CdBe2Te3 (#36) by r²SCAN -> E_form -0.48 eV per atom
BiSc4Te3 (I4/mmm) by r2SCAN+rVV10 -> E_form -1.19 eV per atom
YGa3 (#221) by r²SCAN -> E_form -0.54 eV per atom
MnCoAl (#107) by r²SCAN -> E_form -0.36 eV per atom
HfZn5 (#65) by r²SCAN -> E_form -0.14 eV per atom
Sc4PdPt2 (I4/mmm) by GGA-PBEsol -> E_form -0.94 eV per atom
La3Sb5O12 (#217) by r²SCAN -> E_form -2.37 eV per atom
CaPdCu4 (#187) by r²SCAN -> E_form -0.25 eV per atom
Ti2WSi6 (C222) by r²SCAN -> E_form -0.46 eV per atom
La2AuZnGe2 (#25) by r²SCAN -> E_form -0.86 eV per atom
BGO (Bi4Ge3O12) by r²SCAN -> E_form -1.60 eV per atom
cubic Ti2C by r²SCAN -> E_form -0.75 eV per atom